Computed values

B3LYP run on K2SiBrI5 (No. 107) finished: theoretical minimum direct energy gap = 1.228 eV
r2SCAN+D3(BJ)-ATM run on rock-salt titanium nitride (No. 225), +1% [001] uniaxial strain finished: wavenumber of the lowest-lying optical phonon at the Brillouin zone centre (negative if imaginary) = 501.1 cm^-1
GGA-PBEsol run on BaSrNb2O6 (barium strontium niobium oxide) (No. 123), -1.5% equibiaxial strain in (001) finished: perpendicular strain ε⊥ along the (001) normal = 1.026 %
GGA-PBE run on SrCaZr2O6 (strontium calcium zirconium oxide) (No. 123) finished: electron effective mass m* = 0.49 m₀
PET-OMAD-S+D3(BJ) (machine-learned potential) run on NaLiNb2O6 (sodium lithium niobium oxide) (No. 146), -0.8% equibiaxial strain in (11-20) finished: strain-induced change in total energy = 1.056 meV/atom, average in-plane stress (tensile positive) = -1.924 GPa
rSCAN run on TiTaNbN3 (titanium tantalum niobium nitride) (No. 44), under biaxial strain of +3.6% in the (010) plane, other dimensions fixed finished: DOS within ~0.2 eV of EF = 0.326 states/eV per atom
GGA-PBE run on CoNiSi2 (cobalt nickel silicide) (No. 31), +2% equibiaxial strain in (100) finished: maximum distance from Co to its first-shell neighbors = 2.757 Å, perpendicular strain ε⊥ along the (100) normal = -3.389 %
rigid-ion Morse (force field) run on MgGeO3 (R32), +1.6% biaxial strain in the (11-20) plane finished: strain-induced change in total energy = 5.642 meV/atom, average in-plane stress (tensile positive) = 5.613 GPa